Calculated properties

Si-site-doped SiGe (F-43m) with 7.3×10²⁰ P atoms per cm³ (3.12% of that sublattice), ordered alloy supercell, periodic charge-neutral doping, pristine r2SCAN lattice constants, SOC not included
functional: r²SCAN
remark: the same calculation in HSE06 missed its lab check
computed energy gap change of the dopant-free host with an equal number of excess electrons in a homogeneous neutralizing background: -0.008 eV
optical effective mass m*_opt of the dopant-free host with as many extra electrons and a uniform neutralizing background: 0.369 m0
unscreened free-carrier plasma energy of the undoped crystal with as many electrons and a uniform neutralising background: 1.65 eV

α-Al2O3 [#167], Cr_{Al} center, total spin moment of 3 μB in the 0 charge state and 4 μB in the -1 charge state
functional: r²SCAN
remark: such values missed their lab check
reorganization energy in charge state 0, from the optimized geometry of charge state -1: 1.54 eV
HR factor, q = 0, starting at the q = -1 geometry: 22
effective phonon energy ħΩ in charge state 0, along the 0/-1 configuration coordinate: 63 meV
reorganization energy in charge state -1, from the optimized geometry of charge state 0: 1.55 eV
HR factor, q = -1, starting at the q = 0 geometry: 23
effective phonon energy ħΩ in charge state -1, along the 0/-1 configuration coordinate: 58 meV

N vacancy near the interface of SiO2 on the polar faces of GaN, 1.3 Å into GaN from interface 1, Ga-face GaN (0001) / SiO2, 4-fold Ga coordination
functional: HSE06
remark: one site in one model; a metastable level; the defect moves or rebonds away from this site; includes a wider rearrangement of the stack; not converged with the cell's size; this method missed its lab check
Fermi level above the amorphous SiO2 VBM at which charge states +2 and +1 have equal formation energy: 2.57 eV
conduction band minimum of amorphous SiO2 minus the (+2/+1) charge transition level: 4.90 eV

a free-standing (110) film of 12 cation layers cut from monoclinic (P21/c) HfO2, bare
functional: one-shot HSE06 on r2SCAN+rVV10 orbitals and geometries
remark: this method missed its lab check; the k-mesh can miss a band edge
E_vac − E_VBM(bulk) averaged over both surfaces: 6.95 eV

CaGe2 [P63mc], r2SCAN structure
functional: LAK + Boltzmann transport with a constant mean free path
remark: not checked against measurements
relative resistivity change in a transverse magnetic field (orbital effect, averaged over three axes, B times mean free path of 100 T nm): 2.9 %
relative resistivity change in a transverse magnetic field (orbital effect, averaged over three axes, B times mean free path of 1000 T nm): 130 %
longitudinal orbital magnetoresistance Δρ/ρ at Bℓ = 100 T nm, averaged over three axes: 0.94 %
longitudinal orbital magnetoresistance Δρ/ρ at Bℓ = 1000 T nm, averaged over three axes: 20 %

amorphous SiO2 with 4.1 OH groups/nm², Cl atom (in ClHf; bonded to Hf) of the adsorbed product of the step O-H* + (O)2HfCl2* → (O)3HfCl* + HCl (earlier: HfCl4 binds at O-H and loses Cl as HCl, then the grafted group loses Cl as HCl to another O-H), surface coverage 0.69 nm⁻²
functional: PBEsol ΔSCF on r2SCAN+rVV10 geometries
remark: its lab check passed, but had no case like this; one small patch, and a learned potential made the glass; the surface is metastable, as it has a lower form; the product may have lower forms
Cl 2p3/2 XPS binding energy referred to the vacuum level of the surface before adsorption and calibrated to a single measured peak: 205.24 eV

Mo [#229], B_{i} center, ground-state configuration, B adjacent to 6 Mo
functional: r²SCAN
B vibrational energy ħω (lowest of three modes, frozen host lattice): 71 meV
ħω_2 of B in the frozen host (ω_1 ≤ ω_2 ≤ ω_3): 71 meV
ħω_max of the three B modes (fixed host): 114 meV

bare Ru(0001), reaction [C2H2N3]H* + Ru(EtCp)2 → [C2H2N3]Ru(EtCp)* + EtCpH (Ru(EtCp)2 = bis(ethylcyclopentadienyl)ruthenium) at a full inhibitor layer of 1,2,4-triazole (bound by triazole → C2H3N3*; 3.8 per nm²), less one molecule per cell,, 1.57 nm² cell
functional: optB88-vdW//r2SCAN+rVV10
remark: not checked against measurements; the separated products may be too high
ΔE_r for non-interacting reactants going to non-interacting products: 0.43 eV

Pca2₁ HfO2 with 3.12% Be on cation sites, compensated by vacancies on 1.56% of O sites, unstressed, disorder represented by a single Hf31BeO63 quasirandom cell
functional: HSE06
remark: not checked against measurements
computed bandgap (counting any defect levels): 5.51 eV

hexagonal wurtzite GaN with a cation-site Zn fraction of 4.17% and an anion-site O fraction of 4.17%, unstressed, disorder represented by a single Ga46Zn2N46O2 quasirandom cell
functional: PBEsol
remark: not checked against measurements
basal-plane static dielectric constant at fixed strain: 10.21
static k value along c at fixed strain: 11.29

dissociation of adsorbed SiBrI into SiI* and Br* on Si-terminated Mo3Si(110)
functional: RPBE//rev-vdW-DF2
energy barrier for the surface reaction from the adsorbed initial state: 0.35 eV

clean C54-TiSi2(001), H2O adsorbed on a full inhibitor layer of (dimethylamino)trimethylsilane (bound by SiMe3(NMe2) → SiC3H9* + C2H6N*; 1.3 per nm²), 1.57 nm² slab cell, gas phase at 10 Pa
functional: transition-state theory on r2SCAN+rVV10
remark: this method missed its lab check on layers' densities and losses; the slab has a lower form
log10 of the equilibrium site occupancy (fraction of sites) by the intact molecule at 250 °C, neglecting reactions: -5.2

clean Si(001)-(2×1) under +1.5% biaxial strain, reaction As (adatom) + Si (top layer) → As (top layer) + Si (adatom) (an adatom's exchange into the top layer), surface cell area 2.44 nm²
functional: transition-state theory on rev-vdW-DF2//r2SCAN+rVV10
remark: not checked against measurements; a bare dimer is flat rather than buckled in some state; a structure isn't fully relaxed; its electronic state is in doubt; on this stretched face a flat dimer may be lower; the path was followed in a higher electronic state
log10(k/s⁻¹) at 400 °C: 3.6
log10(k/s⁻¹) at 600 °C: 5.8
log10(k/s⁻¹) at 800 °C: 7.1
log10(k/s⁻¹) at 1000 °C: 8.1

cyclo[C(CH3)CH2CH2CH2CH2] adsorbed on Si-terminated ZrSi2(021) (axes c < a < b)
functional: r2SCAN+rVV10//rev-vdW-DF2
remark: the same calculation in rev-vdW-DF2 missed its lab check
E_f (vs. CH4(g), H2(g)): 4.08 eV

gas-phase reaction e + BOI → BO + I⁺ + 2e
functional: B2GP-PLYP-D3(BJ)//ωB97X-D3(BJ)
remark: not checked against measurements
thermochemical threshold at 0 K: 13.86 eV

wurtzite BeO [#186], La_{Be} center
functional: HSE06
remark: this charge state isn't settled
minimum La–O interatomic distance in charge state +1: 2.14 angstrom
magnitude of the La displacement from its lattice site for defect charge +1: 0.06 angstrom
minimum La–O interatomic distance in charge state 0: 2.18 angstrom
magnitude of the La displacement from its lattice site for defect charge 0: 0.13 angstrom
minimum La–O interatomic distance in charge state -1: 2.14 angstrom
magnitude of the La displacement from its lattice site for defect charge -1: 0.19 angstrom

Ge2LaNi2 [#139], relaxed using the r2SCAN functional
functional: r2SCAN + SOC + Boltzmann transport with a constant relaxation time
remark: the same calculation in r2SCAN missed its lab check on Hall coefficients for a constant mean free path
ordinary R_H (B ∥ a, B → 0, 295 K): 2.38 ×10⁻¹⁰ m³/C
low-field ordinary Hall coeff. (295 K, B ∥ c, n-type negative): -1.23 ×10⁻¹⁰ m³/C
direction-averaged initial slope dρ_H/dB of the ordinary Hall resistivity at 295 K (negative if electron-like): 1.17 ×10⁻¹⁰ m³/C

Al3Zr [#139], F_{i} center, D0_23 structure
functional: RPBE
remark: not checked against measurements
formation energy above that of the most favorable F site, at the Al-rich extreme where the formation energy of a native defect falls to zero: 1.31 eV
formation energy above that of the most favorable F site, at the Zr-rich extreme where the formation energy of a native defect falls to zero: 0.00 eV
formation energy relative to the most stable F site, at the midpoint of the chemical potential range: 0.09 eV

anatase O2Ti, Ru_{i} center
functional: HSE06
remark: a lower state may be missing; the guest may have taken a host atom's site; this method missed its lab check on levels
zero-phonon transition energy for electron capture by the q = +5 defect: 2.01 eV
lattice relaxation energy for electron capture by the +5 charge state: 0.81 eV
average phonon energy for electron capture in charge state +5: 83 meV
lower bound on the electron–phonon coupling strength (Huang–Rhys S) for electron capture at defect charge +5: 9.7
classical activation energy for non-radiative electron capture by a centre of charge +5: 0.45 eV
photoluminescence peak energy for radiative recombination of a conduction-band electron with the defect in charge state +5: 1.20 eV

RuSi [#221], tensile loading in the [111] direction, uniaxial stress state
functional: PBEsol
remark: not checked against measurements; in r2SCAN an instability sets in before the peak
nominal tensile strain at the stress maximum: 27.5 %

W [Im-3m], Li on W's site
functional: r²SCAN
relaxation volume in a 216-site supercell: -3.0 Å³
shortest defect–W distance: 2.76 angstrom
QTAIM charge of the Li defect atom: 0.83 e

Sb substituting for Si at the Σ3 (112)[1-10] symmetric tilt grain boundary in fluorite CoSi2, substituting for Si 3.2 Å from the boundary plane, one solute atom per 1.04 nm²
functional: r²SCAN
remark: not checked against measurements
E_seg vs. substitutional solute in bulk CoSi2 (E_seg < 0: segregation favored): -0.11 eV

pristine (110) surface of NiAl, MoCl5 adsorbed, 0.92 nm² surface unit cell
functional: rev-vdW-DF2//r2SCAN+rVV10
remark: not checked against measurements
E_ads of the molecule (negative = bound): -3.08 eV

InGaZnO4 in the amorphous state, In atom (bonded to 6 O; 3.96 Å from the defect) at an O vacancy holding one H (charge -1; as H on metal; the missing O was bonded to 1 In and 3 Ga; nearest metals Ga at 2.0 Å, Ga at 2.2 Å, Ga at 2.5 Å, In at 2.5 Å and In at 2.9 Å)
functional: r²SCAN
remark: not checked against measurements; a learned potential made the glass; metals trap two of the electrons, and in HSE06 such forms are almost never as stable as charge +1; without the cell's charged background, about 0.2 eV higher per unit of positive charge; with the core hole its sign may differ
initial-state chemical shift of the In 1s binding energy from its mean in the defect-free film: 0.06 eV
In 1s binding energy shift in the initial-state approximation, relative to the same atom without the defect: 0.03 eV